Calculated properties

Task: estimate the r2SCAN result for an O atom (bonded to 2 Ga and 1 Zn; to 3 Ga and 1 Zn without the defect; 2.46 Å from the defect) at an O vacancy holding one H (charge -1; as H on metal; the missing O was bonded to 2 Ga and 1 Zn; nearest metals Ga at 1.8 Å, Zn at 2.0 Å, Ga at 2.4 Å, Zn at 2.5 Å and Zn at 3.1 Å) in non-crystalline In–Ga–Zn oxide with [In]:[Ga]:[Zn] = 1:3:6 (remark: such values missed their lab check; a learned potential made the glass; it may ionize in a larger cell; metals trap two of the electrons, and in HSE06 such forms are almost never as stable as charge +1; the sign means little, as η is near 1).
Answer: electric quadrupole coupling constant C_Q of the O-17 nucleus 2.85 MHz and quadrupolar asymmetry 1

Task: estimate the PBEsol result for anatase TiO2 with 1 V for Ti and 1 N for O in 8 formula units (lowest arrangement found, stress-free) (remark: the same calculation in r2SCAN+rVV10 missed its lab check; these methods wrongly put other TiO2 phases below rutile).
Answer: energy relative to rutile -50.8 meV per formula unit

Q: What does RPBE on rescaled rev-vdW-DF2 geometries give for Sn substituting for one W atom at a depth of 3.1 Å in W(100) (remark: the same calculation in rev-vdW-DF2 missed its lab check on pure metals)?
A: The substitutional energy of Sn at the W site (reference states: crystalline α-Sn and W) is 1.83 eV and the segregation energy E_seg with respect to the same type of site at a depth of 4.6 Å (negative if this site is favoured) is -0.43 eV.

Task: estimate the HSE06 on r²SCAN geometries result for an In atom (bonded to 4 O and 1 H; to 4 O without the defect; 1.92 Å from the defect) at interstitial H (charge -1; as H on metal; nearest metals In at 1.8 Å, In at 1.9 Å, Zn at 2.6 Å, Ga at 2.8 Å and In at 3.4 Å) in amorphous InGaZnO4 of low density (5.24 g/cm³) (remark: such values missed their lab check, which had only other elements; a learned potential made the glass; usually not the lowest form at this charge; includes a lasting rearrangement of the glass).
Answer: QCC C_Q for In-115 214 MHz

Q: What does ωB97M-V//PBE0-D3(BJ) give for the gas-phase reaction ZnMe(OMe) → ZnHMe + HCHO (remark: not checked against measurements)?
A: The enthalpy of activation at 298 K (one step) is 154.6 kJ/mol, the one-step free-energy barrier, ΔG‡, at T = 298 K and p = 1 bar is 159 kJ/mol, the one-step free-energy barrier, ΔG‡, at T = 500 K and p = 1 bar is 161 kJ/mol and the one-step free-energy barrier, ΔG‡, at T = 700 K and p = 1 bar is 162 kJ/mol.

Task: estimate the r2SCAN result for the (111) CTB in cubic boron nitride (BN) (space group F-43m) (a rotation twin, repeated every 36 Å) (remark: not checked against measurements; a shift away from the gap comes only from the repetition).
Answer: theoretical band gap reduction -0.044 eV, ΔE_VBM (E_VBM minus that of the perfect crystal) 0.014 eV and ΔEc relative to the perfect crystal (positive = higher in energy) 0.058 eV

Task: estimate the TASK result for N_C near the 4H-SiC(11-20)/SiO2 interface (2.4 Å into the 4H-SiC from interface 1) (remark: one site in one model; shallow levels aren't counted).
Answer: equilibrium defect charge at EF − EV = 0, referenced to the 4H-SiC valence band 1 e and stable charge state for EF at the 4H-SiC conduction band minimum -1 e

Q: What does r2SCAN give for the recoil ejection of F from the surface of Si(100)-(2×1), with one H on each dimer atom, then modified (added HF: 0.8 per nm²) (kick along the outward normal to the F atom, which has 1 F-Si bond to the surface and is outermost, 1.18 nm² cell at 0 K) (remark: Bader's method divides the host's own bonds unreliably)?
A: The mean partial charge from Bader analysis on the silicon attached to it before momentum transfer is 1.34 e.

Task: estimate the optB88-vdW//rev-vdW-DF2 result for the elementary step *ScI3 + *Al → *ScI2 + *AlI on the Al–Sc-terminated (111) surface of Al3Sc (remark: this method puts whole depositions too far uphill).
Answer: ΔE_rxn (species adsorbed separately) 0.92 eV

Q: What does rev-vdW-DF2 give for W on S's site in free-standing monolayer WS2 (2H) under 2% biaxial tension (remark: not checked against measurements)?
A: The defect formation energy (DFE) at q = 0 vs. W(bcc) and S(α) is 6.80 eV, the formation energy of the neutral defect under W-rich conditions is 5.57 eV and the formation energy of the neutral defect under S-rich conditions is 9.25 eV.

Q: What does HSE06 give for an O vacancy near the interface of amorphous ZrO2 on amorphous SiO2 (0.3 Å into the amorphous ZrO2 from interface 1, at a site bonded to 1 Si + 1 Zr) (remark: one site in one model)?
A: The net magnetic moment (spin only) in charge state 0 is 0.00 μB and the closest Si···Zr approach across the vacancy at charge state 0 is 2.88 Å.

Task: estimate the a collision-limit estimate on PBE0-D3(BJ) result for the gas-phase reaction GaMe2(SiH3) → GaMe2 + SiH3 (remark: not checked against measurements).
Answer: log10 k∞ (s⁻¹), upper bound, 200 °C -13.5, log10 k∞ (s⁻¹), upper bound, 300 °C -8.1 and log10 k∞ (s⁻¹), upper bound, 400 °C -4.3

Q: What does ωB97X-D3(BJ) give for gaseous C5Me5⁺ (triplet, cation of: pentamethylcyclopentadienyl radical)?
A: The charge on each CH3 unit by Hirshfeld partitioning is 0.14 e, the Hirshfeld charge on each C atom that bears no H is 0.06 e, the Hirshfeld spin population per CH3 group is 0.07 and the Hirshfeld spin population on each C atom that bears no H is 0.33.

Q: What does transition-state theory on r²SCAN+rVV10 give for RuO4 adsorbed on a full inhibitor layer of trimethoxy(propyl)silane (bound by Si(nPr)(OMe)3 → SiC6H15O3* + ½ H2; 1.9 per nm²), less one molecule per cell, on bare (0001) face of ruthenium (1.57 nm² cell, gas at 10 Pa) (remark: not checked against measurements; with estimated vibrations)?
A: The log10 of the equilibrium fractional coverage of the molecular (non-dissociated) precursor state at 250 °C, ignoring its reactions is 0.0.

Q: What does scalar-relativistic MP2 give for a pair of neutral Al and Bi atoms in vacuum (lowest electronic state found, spin-unrestricted) (remark: unlike r2SCAN's)?
A: The net number of unpaired spins at a separation of 0.5 Å is 0.00 and the net number of unpaired spins at a separation of 2.2 Å is 0.00.

Q: What does RPBE ΔSCF on r²SCAN+rVV10 geometries give for a Cl atom (bonded to 2 Ni and Al of the surface) of reacted ClF3 (split into Cl (on Al and Ni) and 3 × F (on Al)) on clean NiAl(110) (coverage 1.08 per nm²) (remark: its lab check passed, but had no case like this; other products may be lower)?
A: The Cl 2p3/2 XPS peak position on a Fermi-referenced binding-energy scale calibrated with one measured line is 199.02 eV.

Q: What does ωB97X-D3(BJ) give for a ligand-transfer intermediate in the gas-phase reaction AlH(CH3)2 + BH3 → AlH2(CH3) + BH2CH3 (singlet, with both the old and the new bonds)?
A: The Al–C separation for the bond that undergoes scission in the reaction is 2.16 Å, the Al-C Mayer bond order (bond broken by the reaction) is 0.42, the B–H separation for the bond that undergoes scission in the reaction is 1.29 Å, the B-H Mayer bond order (bond broken by the reaction) is 0.51, the Al–H separation for the bond created by the reaction is 1.73 Å and the Mayer bond order of the Al–H bond formed in the reaction is 0.44.

Task: estimate the r2SCAN result for O_i in a-In-Ga-O (In:Ga = 1:1) (charge -2, as an oxide ion, with O bonded to Ga at 2.03 Å, In at 2.10 Å, In at 2.12 Å, In at 2.33 Å) (remark: a learned potential made the glass).
Answer: wavenumber of the highest harmonic normal mode of the defect in a frozen host 598 cm-1 and q_Bader of that O -1.29 e

Q: What does r²SCAN+rVV10 give for a polar o-phase (Pca21) HfO2 (011) film with 8 layers of metal ions and vacuum on both sides (polar axis c, with 1 × (OH⁻ added on the positive face and H⁺ added on the negative face) per 37 Å² cell) (remark: not checked against measurements)?
A: The ECoN in cation layer 7 (numbered from the positive face of the polarization) is 6.9 and the ECoN in cation layer 8 (numbered from the positive face of the polarization) is 5.3.

Q: What does r²SCAN+rVV10 give for a 3-atom rhodium cluster supported on the bare (10-10) surface of wurtzite ZnO (unreacted with the surface) (remark: this method missed its lab check)?
A: The energy of the heaped or upright form less the flat-lying form is 1.09 eV.

Q: What does RPBE//r²SCAN+rVV10 give for the reaction PH3(g) + CH3* → PH2* + CH4(g) (exchange with a surface group; the molecule's H atom bonds to the surface group's C atom, and the rest of the molecule stays on the surface) at a surface Ga atom on otherwise clean GaAs(110) surface (a neighbouring As bears H, 1.35 nm² cell) (remark: not checked against measurements)?
A: The activation barrier from the adsorbed state is 1.24 eV, the ΔETS with reactants at infinite separation as reference is 1.03 eV and the reverse activation barrier measured from the adsorbed final state is 1.52 eV.

Q: What does LC-ωPBE-D3(BJ)/SMD//B3LYP-D4 give for H3PO4-mediated Ge–S bond scission in the GeS2 model cluster GeH2(OH)-SGeH3 in water (3 further explicit waters, etchant at 1 mol/L, direct path with no adduct) (remark: this method missed its lab check; the change with temperature is unreliable)?
A: The log10(k_Eyring/s⁻¹) per bond at 80 °C with 1 mol/L etchant is -1.4 and the log10(k_Eyring/s⁻¹) per bond at 160 °C with 1 mol/L etchant is -0.7.

Task: estimate the r²SCAN+rVV10//rev-vdW-DF2 result for the reaction Ti(C6H6)* → Ti(cyclo[CCHCHCHCHCH])* + H* on N/Ti-terminated TiN(100) (remark: this method puts whole depositions too far uphill).
Answer: ΔE_rxn (species adsorbed separately) 0.92 eV

Q: What does RPBE+D4 give for interstitial N at the coincidence interface of C54 TiSi2(001) with two sheets of graphene (one solute atom per 0.59 nm², matched at 1:4 surface cells, rotated by 0.1°, graphene strained by -2.8% and -3.4%, with a the shortest axis and c the longest) (remark: not checked against measurements; an idealized interface, with no sites tried inside the graphene)?
A: The lowest segregation energy relative to an interstitial site in bulk TiSi2 (negative = favored) is -1.93 eV.